At the DD-PBE0 on HSE06 geometries level, the complex formed by an aluminum-for-boron substitution and boron on the nitrogen site in h-boron nitride (P63/mmc, no. 194) (at the measured lattice, charge +1, spin 1/2, about Cs symmetry, nucleus: B with 2 B at 1.59 to 1.60 Å, part of the defect and with the most spin) shows an isotropic ¹¹B hyperfine coupling a of 194 MHz, an axial ¹¹B hyperfine coupling b (A∥ = a + 2b) of 28.9 MHz, a quadrupole coupling eQVzz/h of ¹¹B of -6.24 MHz and a net spin on the atom (in its Voronoi cell) of 0.498 electrons.